o-hafnium(IV) oxide (space group Pca2_1, No. 29), Sc at the Hf position complexed with C at the O position, charge 0, spin 1/2, on the O site with 3 Hf at a mean 2.10 Å, about C1 symmetry, nucleus: O with 3 Hf at 2.04 to 2.12 Å, 2.65 Å from the atom with the most spin by HSE06 hybrid DFT (remark: this charge is never the stable one; the electron may be partly the host's own) => net p spin on the atom (in its PAW sphere) 0.017 electrons